{"formula": "cubic ScInSn", "sg": "F-43m, cubic", "xc": "PET-MAD-S 1.6 (machine-learned potential)", "remark": "without LO-TO splitting", "highest zone-center phonon [cm⁻¹]": 168}
{"formula": "hexagonal Sr2CuS3", "sg": "P-6, hexagonal", "xc": "PET-OMat-S (machine-learned potential)", "remark": "without LO-TO splitting", "highest zone-center phonon [cm⁻¹]": 326}
{"formula": "orthorhombic RbScOSe", "sg": "Pmm2, orthorhombic", "xc": "PBEsol", "remark": "without LO-TO splitting", "highest zone-center phonon [cm⁻¹]": 457}
{"formula": "rock-salt lutetium monotelluride", "xc": "PBEsol", "remark": "without LO-TO splitting", "highest zone-center phonon [cm⁻¹]": 152}
{"formula": "cubic Cd3Zn", "sg": "Pm-3m, cubic", "xc": "SevenNet-l3i5 (machine-learned potential)", "remark": "without LO-TO splitting", "highest zone-center phonon [cm⁻¹]": 113}
{"formula": "Li4Zn2PbSn", "sg": "R-3m", "xc": "SevenNet-l3i5 (machine-learned potential)", "remark": "without LO-TO splitting", "highest zone-center phonon [cm⁻¹]": 293}
{"formula": "orthorhombic Cu4AlVO6", "sg": "F222, orthorhombic", "xc": "SevenNet-l3i5 (machine-learned potential)", "remark": "without LO-TO splitting", "highest zone-center phonon [cm⁻¹]": 571}
{"formula": "trigonal TiSiC2", "sg": "P3m1, trigonal", "xc": "PBEsol", "remark": "without LO-TO splitting", "highest zone-center phonon [cm⁻¹]": 804}